First-principles data

* Ba3CaMg (#63), (010) face, 12.1 Å thick film: HSE06 hybrid DFT electron work function 2.37 eV
* GePt2Sr (#194), (10-10) face, 7.5 Å thick film: WC electron work function 3.21 eV